Calculated properties

a bilayer of α-In2Se3 (fourfold side up) on α-In2Se3 (fourfold side down) midway between AbBcA BaCcB and AbBcA CbAaC stacking, sites lettered from the bottom, anions in capitals, in an applied vertical field D/ε0, positive upward, atoms held fixed by r2SCAN+rVV10 (remark: not checked against measurements) => energy relative to AbBcA BaCcB stacking at 2 V/nm 22.12 meV per unit cell